Simulation summary

According to DFT (r2SCAN), an As substitutional on N (As<sub>N</sub>) in 2H-AlN (total spin moment of 1 μB in the +1 charge state and 0 μB in the 0 charge state) (remark: this method missed its lab check) has a transition level above valence band (+1/0) of 0.76 eV and a transition level below conduction band (+1/0) of 4.15 eV.
According to r2SCAN molecular dynamics, one impact of a neutral 25 eV Kr atom on initially clean buckled-dimer Si(100)-p(2×2) with 10.2 Cl atoms added per nm² (normal incidence, impact parameter 1.55 Å to Cl (0.7 Å below the top) and 1.81 Å to another Cl (1.9 Å below the top), slab at 0 K) (remark: not checked against measurements; one trajectory, not a mean) has a number of the slab's bonds left broken (between the atoms that remain, after relaxing) of 5 and a number of new bonds in the slab (between the atoms that remain, after relaxing) of 5.
At the DFT (PBEsol) level, the band of the O-H stretch of hydrogen-bonded OH bonded to Si (mixed with the O-H stretch of weakly hydrogen-bonded OH bonded to Hf and Si; one mode per cell) at the reacting site after the step O-HfCl3* + Me2NNH2 → O-HfCl2(NHNMe2)* + HCl (earlier: HfCl4 binds at O-H and loses Cl as HCl) on OH-terminated α-cristobalite SiO<sub>2</sub>(101) with 4.9 single Si-OH groups per nm² (slab model with a cell area of 1.6 nm²) (remark: not checked against measurements; the product may have lower forms) shows an infrared intensity (per cell, field normal to the surface) of 240 km/mol.
According to rev-vdW-DF2, the transition state of oxygen in-diffusion at the Si–Ti-terminated Ti<sub>5</sub>Si<sub>3</sub>(0001) surface (2.1 O/nm², most stable subsurface site at depth ≤ 2.15 Å ↔ most stable site at depth 2.15–4.3 Å) has a height of O above the clean surface's top atoms of -2.65 Å, a distance from O to the nearest Ti of 1.89 Å and a Bader charge of O of -1.29 e.
At the RPBE level, Mo<sub>3</sub>Al (Pm-3n) (Cr<sub>3</sub>Si-type, uniaxial tension along [100], other stress components relaxed) (remark: not checked against measurements; in r2SCAN an instability sets in before the peak) shows an engineering tensile strain at the peak stress of 27.5 %.
According to DFT (r2SCAN), a Si dangling bond (backed by two Si and one Ge, a centre of the Pb family) near the interface of SiO<sub>2</sub> on pseudomorphic Si<sub>0.5</sub>Ge<sub>0.5</sub>(001) with the in-plane lattice constant of Si (0.9 Å into the Si0.5Ge0.5 from interface 1, total charge 0, reaction: Si-H + H2O → Si-OH + H2) (remark: one path at one site in one model; the reactants have a lower arrangement; not checked against measurements) has an energy of the initial state relative to the neutral passivated site alone and H2O in the gas of -0.02 eV.
According to HSE06 on r2SCAN geometries, a Zn atom (bonded to 4 O at 1.88 to 2.10 Å) in amorphous In-Ga-Zn oxide (In:Ga:Zn = 1:3:6) (defect-free, quenched sample 6) (remark: such values missed their lab check; a learned potential made the glass) has a quadrupole coupling C_Q of ⁶⁷Zn of -26.4 MHz.
According to r2SCAN+rVV10//rev-vdW-DF2, ScCp2Cl adsorbed on Al/Sc-terminated Al3Sc(111) precovered with 3.4 CH3CH(CH2)CH3 per nm² (2.03 nm² cell) (remark: the same calculation in rev-vdW-DF2 missed its lab check on clean surfaces) has an adsorption energy (negative if bound) of -0.58 eV.
At the DFT (r2SCAN) level, the vacancy–Ga complex (V<sub>In</sub>–Ga<sub>In</sub>) in bixbyite In<sub>2</sub>O<sub>3</sub> (Ia-3) (6-fold O-coordinated In site (mean distance 2.19 Å) and 6-fold O-coordinated In site (mean distance 2.19 Å), total magnetic moment 1 μB for q = 0 and 0 μB for q = -1) (remark: a lower electronic state was found; such values missed their lab check) shows a relaxation energy (charge 0, from the geometry of charge -1) of 0.98 eV, a Huang Rhys factor (charge 0, from the geometry of charge -1) of 29, an effective phonon energy (charge 0, along the 0/-1 configuration coordinate) of 29 meV, a relaxation energy (charge -1, from the geometry of charge 0) of 1.17 eV, a Huang Rhys factor (charge -1, from the geometry of charge 0) of 36 and an effective phonon energy (charge -1, along the 0/-1 configuration coordinate) of 29 meV.
According to rev-vdW-DF2, Ga adatom on a freestanding 2H-WSe<sub>2</sub> monolayer (remark: not checked against measurements) has a binding energy of the free neutral atom to the sheet (positive if bound) of 1.00 eV.
At the RPBE//rev-vdW-DF2 level, adsorbed Ir(CH<sub>2</sub>CHCH<sub>2</sub>)<sub>3</sub> on Ir(111) with preadsorbed CH<sub>2</sub>CHCH<sub>2</sub> at 1.9 per nm² (periodic surface cell of 1.61 square nanometres) (remark: the same calculation in rev-vdW-DF2 missed its lab check on clean surfaces) shows an adsorption energy (negative if bound) of 1.31 eV.
At the hybrid DFT (HSE06) level, a near-interface Si dangling bond with three Si back-bonds at HfO<sub>2</sub>/Si(001) (0.7 Å into the Si from interface 2, the lower (001) face of Si against HfO2, total charge 0, reaction: Si• + HF → Si-F + H) (remark: one path at one site in one model; the released atom ends up bonded, not free; the reactants have a lower arrangement; a carrier stays in the bands, so the reacting atoms have another charge; not checked against measurements) shows a reaction energy (final less initial state) of -0.87 eV.
At the DD-PBE0 on r2SCAN geometries level, an extra Sb atom in organosilicate glass (SiCOH) with one methyl group to three Si (charge +2, Fermi level at mid-gap, mean over cells' lowest sites) (remark: not checked against measurements; the glass is a bond-switching model) shows a solution energy (against a free Sb atom) of 2.15 eV.
At the DFT (r2SCAN) level, hydrogen interstitial (H_i) in a-In-Ga-Mg-O with In:Ga:Mg = 1:1:1 (154-atom cell, configuration 2) (remark: a learned potential made the glass; not checked against measurements; the RPA puts such levels lower in energy) shows a transition level below conduction band (+1/-1, between each charge's most stable site, counting only the hydride at -1) of -0.59 eV and a transition level below conduction band (+1/-1, between each charge's most stable site) of -0.27 eV.
At the HISS + one-dimensional multiphonon theory with HSE06 coupling level, the F–Fe complex (F<sub>i</sub>–Fe<sub>Ga</sub>) in hexagonal GaN (spin state with total moment 3 μB for defect charge +1 and 4 μB for defect charge 0, metastable form of the defect at charge +1) (remark: the same atoms are lower as another defect; the pair isn't bound at some charges; from an extrapolated curve; near or past the s-wave limit, so it only shows fast capture; such values missed their lab check badly, and real capture can be far faster) shows a direct multiphonon capture cross-section at 300 K (hole capture at charge 0) of 3.6e-14 cm².
According to DFT (r2SCAN), LiF (Fm-3m) (under uniaxial tension along [110], all other stress components relaxed) has a lowest phonon frequency (over a small supercell's wavevectors without the translations, negative if imaginary, at 10% tensile strain) of 4.44 THz and a lowest phonon frequency (over a small supercell's wavevectors without the translations, negative if imaginary, at 12.5% tensile strain) of 0.58 THz.
According to r2SCAN molecular dynamics, the recoil ejection of GeF from the surface of p(2×2)-reconstructed Ge(100) slab (initially adsorbate-free, tilted dimers) with F added at a surface density of 3.1 nm⁻² (one run with GeF recoiling as a unit at an initial 5.666 eV along the outward normal, bound to the surface by 3 Ge–Ge bonds, its Ge starting 1.67 Å below the uppermost atom, 1.28 nm² supercell at 0 K) has a gain in potential energy (at 15.83 fs) of 0.76 eV, a gain in potential energy (at 33.5 fs) of 2.21 eV, a gain in potential energy (at 53.11 fs) of 2.94 eV, a gain in potential energy (at 76 fs) of 3.32 eV, a gain in potential energy (at 105.42 fs) of 3.72 eV and a gain in potential energy (at 134.84 fs) of 4.03 eV.
According to r2SCAN+rVV10, a surface Ru atom (bonded to 9 Ru, and to W of the adsorbate; 0.1 Å above the adsorbate-free surface's top heavy atom) beside reacted WCl6 (split into Cl4W (on Ru) and 2 × Cl (on Ru)) on clean Ru(0001) (θ = 0.99 nm⁻²) (remark: other products may be lower) has a shortest bond length Ru-Ru of 2.64 Å, a longest bond length Ru-Ru of 2.81 Å and a bond length Ru-W (to the adsorbate) of 2.32 Å.
At the HSE06-D3(BJ)//r2SCAN+rVV10 level, the reaction SiH2(g) → SiH2* (addition to dangling bonds; one Si atom bonds to the bare site) at a bare C atom on (110) surface of diamond covered with hydrogen except at the reaction site (adjacent C-H group, surface supercell of 1.07 nm²) (remark: not checked against measurements; a structure isn't fully relaxed) shows a reaction energy (from the separated reactants to the product) of -2.47 eV.
At the r2SCAN+rVV10 level, one H2O molecule in GeSe (amorphous) (static, min.-energy site, 1 cell, d(center–nearest atom) = 2.63 Å in pristine glass, min. contact d(H···Se) = 2.17 Å) (remark: a learned potential made the glass) shows a harmonic wavenumber of the guest with the glass held still (7th highest mode) of 280 cm-1, a harmonic wavenumber of the guest with the glass held still (8th highest mode) of 200 cm-1 and a harmonic wavenumber of the guest with the glass held still (9th highest mode) of 170 cm-1.
At the ωB97X-D3(BJ) level, the gas-phase proton-transfer reaction CrO<sub>2</sub>Cl<sub>2</sub> + H<sub>2</sub>O<sub>2</sub> → CrO<sub>2</sub>(OOH)Cl + HCl shows a Cr-O distance (new bond in the first product) of 1.77 Å, a Cr-O Mayer bond order (new bond in the first product) of 1.10, a Hirshfeld charge on the Cr in the first product of 0.73 e, a H-Cl distance (new bond in the second product) of 1.28 Å and a H-Cl Mayer bond order (new bond in the second product) of 0.99.
According to ωB97M-V/SMD//B3LYP-D4, the fourth transition state in the aqueous cleavage of the Zr-O bond of Zr(OH)3-OZr(OH)3 (a cluster model of ZrO2) by HF2⁻ (no further explicit waters, etchant at 1 mol/L, a path on which the metal first binds the new group; at this point: Zr-O breaks) has a Zr-O Wiberg bond order (bond to the leaving group) of 0.07, an intrinsic atomic orbital charge on the central Zr of 1.81 e and an intrinsic atomic orbital charge on the leaving O of -0.86 e.
At the r2SCAN+rVV10 level, Re_4 cluster adsorbed on a freestanding MoS<sub>2</sub> monolayer with a top-side S vacancy concentration of 1/16 (remark: this method missed its lab check; reactions weren't searched for, so a lower one may exist) shows an energy of a form that breaks surface bonds, relative to the lowest intact form of -0.93 eV.
At the HSE06-D3//r2SCAN+rVV10 level, RuCp2 adsorbed on bare β-Si3N4(0001) (coverage 0.67 per nm², intact) (remark: not checked against measurements; partly dissociated, with a bond stretched by over 18%; the surface is metastable, as it has a lower form) shows an adsorption energy (negative if bound) of -3.47 eV.
According to DFT (r2SCAN), the Ga–Ga complex (Ga<sub>Hf</sub>–Ga<sub>Hf</sub>) in HfZrO<sub>4</sub> (Pc) (polar orthorhombic, layer-by-layer Hf/Zr ordering on (001), defect charge -2) has a Bader charge of O (one atom 4.9 Å from the defect's centre) of -1.31 e and a Bader charge of Zr (one atom 5.3 Å from the defect's centre) of 2.66 e.
At the optB88-vdW//rev-vdW-DF2 level, MoOCl<sub>3</sub>(ads) → MoCl<sub>3</sub>(ads) + O(ads) on Si-terminated Mo<sub>5</sub>Si<sub>3</sub>(110) (remark: the same calculation in rev-vdW-DF2 missed its lab check; the barrier may be far too high, as the path may not begin at the reactant's lowest pose) shows an energy of the transition state relative to the gas-phase reactant of -2.63 eV.
According to rev-vdW-DF2, the reaction TiBr<sub>4</sub>(g) + 6 SiH<sub>2</sub>I<sub>2</sub>(g) → TiSi<sub>2</sub>(s) + 4 SiBrI<sub>3</sub>(g) + 6 H<sub>2</sub>(g), per TiBr<sub>4</sub> consumed (remark: this method missed its lab check, putting depositions too far uphill) has an electronic reaction energy of -0.14 eV, a reaction free energy with each gas at 1 bar (200 °C) of -1.35 eV, a reaction free energy with each gas at 1 bar (300 °C) of -1.56 eV and a reaction free energy with each gas at 1 bar (400 °C) of -1.79 eV.
At the HISS level, a Ge vacancy near the interface of SiO2 on Si0.75Ge0.25(110) strained to Si (8.7 Å into the Si0.75Ge0.25 from interface 1, at a site bonded to 2 Ge + 2 Si) (remark: one site in one model; one charge is only metastable; the same calculation in HSE06 missed its lab check) shows a transition level above valence band of Si0.75Ge0.25 (+2/+1) of -0.17 eV, a transition level above valence band of Si0.75Ge0.25 (-1/-2) of 1.19 eV and a transition level above valence band of Si0.75Ge0.25 (-2/-3) of 1.46 eV.
According to DD-PBE0 on HSE06 geometries, a Se substitutional on O (Se<sub>O</sub>) in monoclinic ZrO<sub>2</sub> (P2<sub>1</sub>/c) (defect charge +3, S = 1/2, O position (3 × Zr, d<sub>avg</sub> = 2.09 Å), ~C1 point symmetry) (remark: this charge is never the stable one) has a net spin on all the O atoms of 0.46 electrons, a net spin on all the Se atoms of 0.47 electrons and a net spin on all the Zr atoms of 0.07 electrons.
At the DFT (r2SCAN) level, Br on O's site in YAG (Y3Al5O12) (Ia-3d) shows a Bader charge of the Br atom (defect charge +5) of 1.05 e, a Bader charge of the Br atom (defect charge +4) of 0.44 e, a Bader charge of the Br atom (defect charge +2) of -0.71 e and a Bader charge of the Br atom (defect charge +1) of -0.79 e.
According to TASK on r2SCAN geometries, 3C-SiC (F-43m) with S on 1.56% of the Si sites (7.6×10²⁰ cm⁻³) (periodic array of neutral dopants, at the undoped r2SCAN lattice, site symmetry -43m, no spin-orbit coupling) (remark: not checked against measurements; another form is close in energy, and other methods may prefer it) has a Fermi level above the conduction band edge (undoped host with as many electrons in rigid bands) of 0.688 eV and a density of states at the Fermi level (undoped host with as many electrons in rigid bands) of 3.7e+21 per eV per cm³.
At the HSE06 on r2SCAN geometries level, a Zn atom (bonded to 5 O at 1.99 to 2.29 Å) in amorphous In-Ga-Zn oxide (In:Ga:Zn = 1:4:1) (defect-free, quenched sample 6) (remark: such values missed their lab check; a learned potential made the glass) shows a quadrupole coupling C_Q of ⁶⁷Zn of 15.5 MHz.